First-principles data

r2SCAN meta-GGA gives Sn<sub>3</sub>Ge [No. 12] an atomic volume of 32.1 Å³/atom.